DFT (r2SCAN) gives HoRh2Ge2 (space group I4/mmm) a v_F,rms of 0.46 ×10⁶ m/s, an electron–phonon coupling-weighted log-average phonon energy ħω_log of 16 meV, a λ-weighted rms phonon frequency √⟨ω²⟩ of 20 meV, a λ⟨ω²⟩ of 160 meV², a phonon energy at which the cumulative electron-phonon coupling λ(ω) reaches half its total of 15 meV and a ħω_max of 36 meV.
r2SCAN+rVV10 and r2SCAN predicts that MgHg2S3 (space group Cmc21) has an electron Fröhlich parameter α_e of 0.754, an electron polaron stabilization energy of 20 meV, an electron polaron mass of 0.17 m0, a hole Fröhlich parameter α_h of 1.84, a binding energy of the hole polaron of 51 meV and a h⁺ polaron eff. mass of 1.5 m0.